DFT results

* PbCdSiS4 (space group Fdd2), temperature: 600, phases: crystal: r²SCAN+rVV10 volume of the crystal at 600 K, by ab initio dynamics 24.27 Å³ per atom